trigonal MgCdZn2O4 (space group P3m1) was studied in r2SCAN, where its ΔHf equals -1.79 eV/atom.